{"formula": "Sr2Cu3O5", "sg": "Cmmm, orthorhombic", "case": "under biaxial strain of -2% in the (010) plane", "xc": "PBEsol+DMFT", "largest long-lived d-shell local moment in the paramagnetic state [μ_B]": 0.316, "maximum instantaneous local moment of a d shell [μ_B]": 0.902, "quasiparticle mass renormalisation": 2.840}
{"formula": "NbSb6O12", "sg": "R-3, rhombohedral", "case": "at the lattice parameters of NbBi6O12", "xc": "PBEsol", "computed E_gap [eV]": 0.00}